Task: estimate the r2SCAN+rVV10 result for a surface Si atom (bonded to 3 O, and to F of the adsorbate; 1.7 Å below the adsorbate-free surface's top heavy atom) beside reacted NF3 (split into FNO (with O from the slab, with no bond to the surface) and 2 × F (on Si)) on SiO2 (amorphous, dried, strained and exposed Si, free OH: 1.4/nm²) (coverage 0.69 per nm²) (remark: one small patch, and a learned potential made the glass; the surface is metastable, as it has a lower form; other products may be lower).
Answer: shortest bond length Si-O 1.63 Å, longest bond length Si-O 1.64 Å and bond length Si-F (to the adsorbate) 1.58 Å